## Hf2CoCuGe2 in R3m, (11-20) surface, 4.1 Å film
DFT (r2SCAN) results
remark: doubtful: it includes the strain energy of another functional's geometry
surface energy per unit area: 2.03 J m-2

## Ge3C in P-6m2, (11-20) surface, 7.2 Å film
DFT (PBE) results
remark: doubtful: it includes the strain energy of another functional's geometry
surface energy per unit area: -0.11 J m-2

## monoclinic Hf$_{3}$Zr$_{2}$ in C2/m, (001) slab, thickness t = 7.2 Å
DFT (PBE) results
surface energy per unit area: 1.71 J m-2

## CaAgP in P-62m, (10-10) surface, 12.0 Å film
PBE+D3(BJ) results
remark: doubtful: it includes the strain energy of another functional's geometry
surface energy per unit area: 1.41 J m-2

## tetragonal WCoCuAl in P4mm, (110) slab, thickness t = 7.9 Å
DFT-LDA results
remark: doubtful: it includes the strain energy of another functional's geometry
surface energy per unit area: 2.54 J m-2

## tetragonal PtPdSi in I$\bar{4}$m2, (100) slab, thickness t = 12.1 Å
vdW-DF-cx results
remark: doubtful: it includes the strain energy of another functional's geometry
surface energy per unit area: 1.66 J m-2

## tetragonal CoCuAl$_{2}$ in P4/mmm, (110) slab, thickness t = 4.0 Å
PW91 results
remark: doubtful: it includes the strain energy of another functional's geometry
surface energy per unit area: 1.63 J m-2

## TiAgAl2 in P4/mmm, (110) surface, 6.1 Å film
EAM (force field) results
surface energy per unit area: 1.05 J m-2

## trigonal In$_{2}$AlP$_{2}$As in P3m1, (11$\bar{2}$0) slab, thickness t = 8.3 Å
SevenNet-0 (machine-learned potential) results
surface energy per unit area: 0.54 J m-2

## tetragonal AgO$_{4}$I in I$\bar{4}$2m, (100) slab, thickness t = 5.2 Å
DFT (r2SCAN) results
remark: doubtful: it includes the strain energy of another functional's geometry
surface energy per unit area: 0.18 J m-2

## monoclinic niobium diantimonide (NbSb$_{2}$) in C2/m, (010) slab, thickness t = 3.6 Å
PET-OMAD-S (machine-learned potential) results
surface energy per unit area: 1.26 J m-2

## LiZn in Pm-3m, (110) surface, 6.4 Å film
DFT (PBEsol) results
surface energy per unit area: 0.82 J m-2

## Cd3SSeTe in Imm2, (100) surface, 4.4 Å film
PBEsol+D3(BJ) results
remark: doubtful: it includes the strain energy of another functional's geometry
surface energy per unit area: 0.53 J m-2

## zinc-blende AlP in F-43m, (110) surface, 7.7 Å film
DFT-LDA results
remark: doubtful: it includes the strain energy of another functional's geometry
surface energy per unit area: 1.11 J m-2

## β-Mn2V2O7 in C2/m, (010) surface, 12.8 Å film
DFT (r2SCAN) results
surface energy per unit area: 0.76 J m-2

## tetragonal PbSnTe$_{2}$ in P4/mmm, (110) slab, thickness t = 16.2 Å
PW91 results
remark: doubtful: it includes the strain energy of another functional's geometry
surface energy per unit area: 0.06 J m-2